BePdS2 in P-4m2, no. 115 was studied in r2SCAN, where its density equals 4.49 g/cm³, its energy above competing phases equals 17 meV/atom and its cohesive energy equals 4.28 eV/atom. Within PBEsol, TlTaSe2 in P6_3/mmc, no. 194 (wavelength: 633, thickness: 200) is found to have a yellowness b* of 2, a chroma C* of 2, a share of sunlight that a flat surface absorbs of 57 %, a transmittance of daylight through a film 200 nm thick of 0.0 %, a width of the hyperbolic range of photon energy of 0.16 eV and a contrast of the reflectance between polarisations at 633 nm of 11 points.